formula	case	method	remark	result
HF on bare silicon(111), (2×2) with adatoms and rest atoms	intact molecule, surface coverage 0.65 nm^-2	RPBE-D3//r²SCAN+rVV10	the same calculation in r2SCAN+rVV10 missed its lab check; at best metastable, as a reacted form is lower in r2SCAN+rVV10	adsorbate binding energy E<sub>b</sub> (more negative = stronger binding) -0.35 eV
NH3 adsorbed on β-Si3N4(0001) with 6.0 OH and 6.0 NH per nm²	coverage 0.67 per nm², intact	RPA@PBEsol//r²SCAN+rVV10	not checked against measurements; the surface is metastable, as it has a lower form	adsorbate binding energy E<sub>b</sub> (more negative = stronger binding) -0.52 eV
SiH3(NMe2) adsorbed on α-quartz SiO2(0001) with 9.7 geminal silanols per nm²	intact molecule, surface coverage 0.70 nm^-2	RPA@PBEsol//r²SCAN+rVV10	not checked against measurements	adsorbate binding energy E<sub>b</sub> (more negative = stronger binding) -0.40 eV
RuCp2 adsorbed on Ru(0001) precovered with 10.1 H per nm²	1.59 nm² cell	r²SCAN+rVV10//rev-vdW-DF2	the same calculation in rev-vdW-DF2 missed its lab check on clean surfaces; the search may have missed a lower arrangement of the layer	adsorption energy ΔE<sub>ads</sub> (exothermic negative) -1.19 eV; coverage-induced change in adsorption energy from the clean surface (positive if weaker) 0.27 eV
SiH<sub>3</sub>(NiPr<sub>2</sub>) precursor or reactant on a fluorinated α-Al<sub>2</sub>O<sub>3</sub>(0001) surface with 15.3 bridging fluorine atoms per nm²	intact molecule, surface coverage 0.73 nm^-2	HSE06-D3//r²SCAN+rVV10	not checked against measurements	adsorbate binding energy E<sub>b</sub> (more negative = stronger binding) -0.54 eV
(3-dimethylaminopropyl)dimethylindium adsorbed on fluorinated bixbyite In2O3(111), with 10.1 F per nm²	intact molecule, surface coverage 0.56 nm^-2	HSE06-D3//r²SCAN+rVV10	not checked against measurements; partly dissociated, with a bond stretched by over 18%; one of several forms of this termination; a bond of the surface opens	adsorbate binding energy E<sub>b</sub> (more negative = stronger binding) -2.53 eV
adsorbed Al(CH<sub>3</sub>)<sub>2</sub>I on Mo(111)	-	optB88-vdW//rev-vdW-DF2	the same calculation in rev-vdW-DF2 missed its lab check; some starts fell apart, so it may be short-lived	adsorption energy ΔE<sub>ads</sub> (exothermic negative) -3.39 eV; formation energy referenced to solid Al and gas-phase CH<sub>4</sub>, HI and H<sub>2</sub> -3.32 eV
Si(nPr)Cl3 adsorbed on amorphous HfO2 with 6.7 OH per nm²	intact molecule, surface coverage 0.84 nm^-2	rev-vdW-DF2//r²SCAN+rVV10	not checked against measurements; one small patch, and a learned potential made the glass; at best metastable, as a reacted form is lower in r2SCAN+rVV10	adsorbate binding energy E<sub>b</sub> (more negative = stronger binding) -0.81 eV
adsorbed Al(C<sub>2</sub>H<sub>5</sub>)<sub>2</sub>Cl on Al/Co-terminated CoAl(110)	-	rev-vdW-DF2	this method missed its lab check	adsorption energy ΔE<sub>ads</sub> (exothermic negative) -1.76 eV; formation energy referenced to solid Al and gas-phase CH<sub>4</sub>, HCl and H<sub>2</sub> -0.03 eV
PCl<sub>3</sub>(ads) on Si<sub>0.5</sub>Ge<sub>0.5</sub>(100)-(2×1)-H, with two H per dimer, one on each atom	intact molecule, surface coverage 0.82 nm^-2	r²SCAN+rVV10	not checked against measurements; one random arrangement of the alloy	adsorbate binding energy E<sub>b</sub> (more negative = stronger binding) -0.34 eV
adsorbed CH<sub>3</sub>CHO on Rh(111)	-	r²SCAN+rVV10//rev-vdW-DF2	the same calculation in rev-vdW-DF2 missed its lab check; some starts fell apart, so it may be short-lived; the slab's lower magnetic state isn't used	adsorption energy ΔE<sub>ads</sub> (exothermic negative) -1.28 eV; formation energy referenced to gas-phase CH<sub>4</sub>, H<sub>2</sub>O and H<sub>2</sub> 1.60 eV
atomic F adsorbed on Si/Ti-terminated C54-TiSi2(131) (axes a < b < c)	-	optB88-vdW//rev-vdW-DF2	the same calculation in rev-vdW-DF2 missed its lab check	adsorption energy ΔE<sub>ads</sub> (exothermic negative) -5.90 eV; formation energy relative to HF(g) and H<sub>2</sub>(g) -2.10 eV
AlCl₃ adsorbed on a bare anatase TiO₂(101) slab	molecular adsorption, coverage 0.86 nm⁻²	RPBE-D3//r²SCAN+rVV10	not checked against measurements; counts from the monomer, though the vapour can be largely dimers	adsorbate binding energy E<sub>b</sub> (more negative = stronger binding) -2.27 eV
tricarbonyl(1,3-cyclohexadiene)ruthenium adsorbed on TiN(111), with a full layer of O in the places of the next N, and H on one O in three	intact molecule, surface coverage 1.08 nm^-2	rev-vdW-DF2	not checked against measurements; an idealized termination	adsorbate binding energy E<sub>b</sub> (more negative = stronger binding) -0.74 eV